crystal	theory	remark	log10 of the maximum achievable doping in cm⁻³
germanium containing 10^19.4 gallium atoms per cm³ as grown in a 10^−3.5 bar hydrogen ambient at 900 °C	VASP (PBEsol with hybrid band edges)	in holes, at the solubility limit	20.67